DFT results

SG4 run on KVN₂ (potassium vanadium nitride) in #227 finished: bulk modulus = 109 GPa
HSE12 run on C6F4I2 in P21/c, at 1.5 GPa finished: calculated smallest direct gap = 4.415 eV
optPBE-vdW run on Sc₂AlNbO₇ (scandium aluminum niobium oxide) in #12, C2/m order with 100% unlike pairs finished: calculated band gap = 3.66 eV
r²SCAN run on K4ThSe4 in C2/m finished: volume = 37.3 Å³ per atom
EAM (force field) run on Pt-Ag-Cu compound PtAg₃Cu₄ in #25, +1.5% biaxial strain in the (010) plane finished: energy relative to the unstrained cell = 1.825 meV/atom, mean in-plane stress, positive in tension = 1.288 GPa
MACE-MPA-0 (machine-learned potential) run on La-Fe-Ir-Ga compound LaFeIrGa₂ in #119 (remark: doubtful: it relaxed to a cell whose proportions differ from the given one's by over 8%) finished: elastic constant C44 = 7.01 GPa, Poisson's ratio (Hill average) = 0.410, longitudinal speed of sound in a polycrystal = 3.389 km/s, transverse speed of sound in a polycrystal = 1.322 km/s, elastic Debye temperature = 167.7 K
LDA run on CaMgSn₂P₄ (calcium magnesium tin phosphide) in #82 finished: hole mass (harmonic mean over directions) = 0.351 m_e
revTPSS run on Si2ZrGeO8 in I-42m finished: hole mass (harmonic mean over directions) = 1.952 m_e
LDA run on palladium sulfide in #194, +2% biaxial strain in the (0001) plane, other dimensions held finished: lowest optical phonon at the zone centre (negative if imaginary) = 79.56 cm⁻¹
MACE-MPA-0 (machine-learned potential) run on Ti₂SiMoC₄ in #156, -3% biaxial strain in the (0001) plane finished: energy relative to the unstrained cell = 22.01 meV/atom, mean in-plane stress, positive in tension = -9.827 GPa
PBEsol run on Ti-V-W compound TiV₂W in #71, -3% biaxial strain in the (100) plane finished: volume = 14.0 Å³ per atom
PET-OMAD-S (machine-learned potential) run on C15 HfW2 in Fd-3m finished: bulk modulus = 215 GPa
PBEsol run on Rb₂LiCrI₆ (rubidium lithium chromium iodide) in #164 finished: largest spin moment on one atom = 2.970 μB
LDA run on Ti3NbAl2 in P4/mmm finished: volume = 15.7 Å³ per atom
PET-OMat-S (machine-learned potential) run on MnAlSi (manganese aluminum silicide) in #129 finished: volume = 13.9 Å³ per atom
SevenNet-l3i5 (machine-learned potential) run on In₄SiS₄ in #9, -2% uniaxial strain along [010] finished: energy relative to the unstrained cell = 0.453 meV/atom, uniaxial stress, positive in tension = -0.273 GPa